{"formula": "single V atom on suspended 1H-MoS2 monolayer with three S-column vacancies surrounding a single ring", "xc": "rev-vdW-DF2 on r²SCAN+rVV10 geometries", "remark": "not checked against measurements; leaving the opening costs more", "cross-layer diffusion barrier starting at the landing site [eV]": 1.56}
{"formula": "lone Zr atom on a substrate-free pristine 1T-PtS2 single layer", "xc": "rev-vdW-DF2 on r²SCAN+rVV10 geometries", "remark": "not checked against measurements; may not be converged; a trap on the path costs more to leave", "cross-layer diffusion barrier starting at the landing site [eV]": 0.43}
{"formula": "one Re atom on free-standing monolayer 1H-MoTe2 with two Te vacancies, one in each face and as close as they can be", "xc": "RPBE on r²SCAN+rVV10 geometries", "remark": "not checked against measurements; the path didn't fully converge; may not be converged; leaving the opening costs more", "cross-layer diffusion barrier starting at the landing site [eV]": 0.42}
{"formula": "one S atom on free-standing graphene with a 21.8° tilt boundary of pentagons and heptagons", "xc": "HSE06-D3(BJ) on r²SCAN+rVV10 geometries", "remark": "r2SCAN+rVV10 missed the one such barrier measured; bonds of the sheet break open; a lower site may be missing; the atom probably desorbs more easily than it passes; partly strain, at r2SCAN+rVV10's lattice constant", "barrier height for translocation through the sheet starting from where it lands [eV]": 5.48}
{"formula": "one Zr atom on suspended single-layer 1T-TiS2 with a closest-spaced pair of V_S, one per face", "xc": "HSE06+rVV10 on r²SCAN+rVV10 geometries", "remark": "not checked against measurements; the empty opening is metastable; a trap on the path costs more to leave", "cross-layer diffusion barrier starting at the landing site [eV]": 0.44}
{"formula": "single Nb atom on free-standing monolayer 1H-MoSe2 with a V_MoSe6 vacancy complex (one Mo and its six Se neighbours missing)", "xc": "r²SCAN+rVV10", "remark": "not checked against measurements; the empty opening is metastable; leaving the opening costs more", "cross-layer diffusion barrier starting at the landing site [eV]": 0.79}
{"formula": "one V atom on free-standing monolayer 1H-TaS2 with O in place of one S of the upper face", "xc": "RPBE on rev-vdW-DF2 geometries", "remark": "not checked against measurements", "E_b(top→bottom) through the sheet, referenced to the landing site [eV]": 2.73, "ΔE‡ for upward passage through the sheet, relative to the landing site on the lower face [eV]": 2.57}
{"formula": "one Sr atom on suspended single-layer 1T-PtSe2 with a closest-spaced pair of V_Se, one per face", "xc": "RPBE on r²SCAN+rVV10 geometries", "remark": "not checked against measurements; leaving the opening costs more", "cross-layer diffusion barrier starting at the landing site [eV]": 1.67}
{"formula": "lone iridium adatom on suspended monolayer graphene with a subnanometre pore of one missing C6 ring, its 6 rim atoms replaced by oxygen", "xc": "r²SCAN+rVV10", "remark": "not checked against measurements; a trap on the path costs more to leave; assumes that the spin changes freely", "cross-layer diffusion barrier starting at the landing site [eV]": 1.61}
{"formula": "one Re atom on free-standing monolayer 1H-MoS2 with Re in place of one Mo", "xc": "HSE06+rVV10 on r²SCAN+rVV10 geometries", "remark": "not checked against measurements; assumes that the spin changes freely", "cross-layer diffusion barrier starting at the landing site [eV]": 2.58}
{"formula": "lone hafnium atom on a free-standing one-layer 1T-HfSe2 membrane with one missing Se atom in the top face", "xc": "RPBE on r²SCAN+rVV10 geometries", "remark": "not checked against measurements; may not be converged; a trap on the path costs more to leave", "E_b(top→bottom) through the sheet, referenced to the landing site [eV]": 1.62, "ΔE‡ for upward passage through the sheet, relative to the landing site on the lower face [eV]": 1.66}
{"formula": "one Re atom on suspended single-layer 1T-ZrS2 with a closest-spaced pair of V_S, one per face", "xc": "r²SCAN+rVV10", "remark": "not checked against measurements; the empty opening is metastable", "cross-layer diffusion barrier starting at the landing site [eV]": 1.24}